Simulation summary

Crystal, Method, Shortest bond from adsorbate Rh to surface Rh [Å], Shortest bond from adsorbate C to surface Rh [Å], Shortest bond from adsorbate H to surface Rh [Å], Rh-O bond length within the adsorbate [Å], Longest C-O bond length within the adsorbate [Å], Rh-C bond length within the adsorbate [Å]
RhH(CO)2 on Rh(111), rev-vdW-DF2, 2.53, 2.00, 1.75, 2.21, 1.24, 1.94